formula; space group; case; method; remark; isotropic HFCC for ¹³C [MHz]; ¹³C anisotropic hyperfine parameter b (A∥ = a + 2b) [MHz]
4H-SiC; P6_3mc, #186; C vacancy neighboring Sc replacing Si (VC–ScSi), 4H polytype, charge -2, spin 1/2, on the hexagonal site of C and the quasi-cubic site of Si, about Cs symmetry, nucleus: C with 4 Si at 1.85 to 1.90 Å, 3.58 Å from the atom with the most spin, mean of 2 alike; r2SCAN on HSE06 geometries; in a test radical the isotropic part was over 25% off the all-electron value; 10.2; 1.94
C; Fd-3m, #227; substitutional Be dopant (BeC), charge -1, spin 1/2, about C3v symmetry, nucleus: C with 4 C at 1.50 to 1.55 Å, 1.5 Å from the atom with the most spin, mean of 3 alike; r2SCAN on HSE06 geometries; in a test radical the isotropic part was over 25% off the all-electron value; -9.83; 2.33